When a Ga atom (bonded to 3 O and 1 H; to 4 O without the defect; 1.80 Å from the defect) at an O vacancy holding one H (charge +1; as H on metal; the missing O was bonded to 2 Ga and 1 Zn; nearest metals Ga at 1.8 Å, Ga at 1.9 Å, Zn at 2.6 Å, Zn at 3.0 Å and Zn at 3.2 Å) in amorphous InGaZnO4 with a low mass density of 5.24 g cm⁻³ is calculated with r²SCAN (remark: not checked against measurements; a learned potential made the glass; without the cell's charged background, about 0.2 eV higher per unit of positive charge; with the core hole its sign may differ), the initial-state Ga 1s core-level binding energy shift relative to the Ga average in the defect-free film is 0.78 eV and the initial-state gallium 1s core-electron binding energy minus that of the same atom without the defect is 0.86 eV.